Calculated properties

[PBEsol] Fe2InSi (space group P4/mmm, tetragonal): ρ_calc = 8.358 g/cm^3, average nearest-neighbor distance = 2.464 angstrom, lattice constant a = 2.816 angstrom, unit-cell edge length c = 6.379 angstrom, mean In-site bond distance (CN = 14) = 2.838 angstrom
[optB86b-vdW] CaPdO3 (space group P63/mmc) (remark: doubtful: it includes the strain energy of another functional's geometry): ΔEf = -1.51 eV per atom
[LDA] Al3PAs2 (space group I-4m2): polycrystalline shear wave velocity = 3.654 km/s, elastic Debye temperature θD = 434.8 K
[r²SCAN] Sr4TaNbN2O6 (space group Amm2): ΔEf = -2.79 eV per atom
[HSE06] AuNCO (space group Pm, monoclinic), on the lattice of AgNCO: theoretical Eg^dir = 1.322 eV, median energy of optical transitions = 4.124 eV
[MACE-MPA-0 (machine-learned potential)] BaMg6Ag4 (space group P-6m2, hexagonal): lowest optical phonon frequency at Γ (imaginary shown as negative) = 54.16 cm-1
[r²SCAN] ordered Hf2CTe0.5Se0.5 (space group P-6m2, hexagonal): elastic tensor component C33 = 312.6 GPa, elastic tensor component C44 = 123.3 GPa, polycrystalline Poisson's ratio ν (Hill average) = 0.214, polycrystalline longitudinal sound velocity = 5.130 km/s, polycrystalline shear wave velocity = 3.095 km/s, elastic Debye temperature θD = 398.6 K
[r²SCAN] NbWGe2Si2 (space group C2/m, monoclinic), +0.8% biaxial strain in the (001) plane: volume = 15.0 Å³/atom
[HSE06+D3] C10H6S2 (space group P-1, triclinic): ρ_calc = 1.507 g/cm^3, average nearest-neighbor distance = 1.220 angstrom, lattice constant a = 5.777 angstrom, b = 7.746 angstrom, unit-cell edge length c = 9.703 angstrom, mean S-site bond distance (CN = 2) = 1.723 angstrom
[r²SCAN] Ta2MoOs (space group Fm-3m, cubic), +4.5% biaxial strain in the (111) plane, other dimensions held: near-Fermi-level density of states (DOS, window half-width ≈ 0.2 eV) = 0.213 states/eV per atom, mean Fermi speed = 4.492 10⁵ m/s, energy relative to the unstrained structure = 115.6 meV/atom, mean biaxial stress (tension positive) = 22.88 GPa
[LDA] Mn2C (space group P63/mmc, hexagonal): near-Fermi-level density of states (DOS, window half-width ≈ 0.2 eV) = 0.507 states/eV per atom
[r²SCAN] Ta2IrAl3 (space group P63/mmc, hexagonal), at 4 GPa: lattice constant a = 5.096 angstrom, unit-cell edge length c = 7.988 angstrom, ρ_calc = 11.74 g/cm^3, average nearest-neighbor distance = 2.618 angstrom, shortest Ta–neighbor distance in the first coordination shell = 2.859 angstrom, longest Ta bond length in the first coordination shell = 3.154 angstrom
[r2SCAN+rVV10] palladium diselenide (PdSe2) (space group P21/c, monoclinic), -1% biaxial strain in the (010) plane: energy relative to the unstrained structure = 1.690 meV/atom, mean biaxial stress (tension positive) = -1.204 GPa
[r²SCAN] Ti6CrSb2 (space group Amm2, orthorhombic) (remark: doubtful: it includes the strain energy of another functional's geometry): ΔEf = -0.31 eV per atom
[PET-OMAD-S (machine-learned potential)] ordered Sn0.5Ge0.5Se0.25Te0.75 (space group I4/mmm, tetragonal) (remark: without LO-TO splitting): highest Γ-point phonon frequency = 121 cm-1
[HISS] YGa3 (space group I4/mmm, tetragonal): near-Fermi-level density of states (DOS, window half-width ≈ 0.4 eV) = 0.377 states/eV per atom
[PBEsol] Ni2CuGa (space group P4/mmm) (remark: without LO-TO splitting): highest Γ-point phonon frequency = 279 cm-1
[PBEsol] Pb2MgSn3S6 (space group C2/m, monoclinic): ΔEf = -0.62 eV per atom
[r²SCAN] BaCoO2H (space group P4/mmm, tetragonal): theoretical electronic band gap = 0.00 eV
[r²SCAN] Cd3Zn3SeTe5 (space group P3m1, trigonal): volume = 30.8 Å³/atom
[LDA] cubic caesium lead bromide (space group Pm-3m, cubic), -0.5% uniaxial strain along [110]: CBM effective mass = 0.17 mₑ
[r²SCAN] EuAgTeF (space group P4/nmm, tetragonal): volume = 22.2 Å³/atom
[PET-OMat-S (machine-learned potential)] Ta8Sn (space group I4/mmm, tetragonal) (remark: without LO-TO splitting): highest Γ-point phonon frequency = 167 cm-1
[PBEsol] Ti4Ag3AuCd8 (space group I4/mmm): volume = 18.4 Å³/atom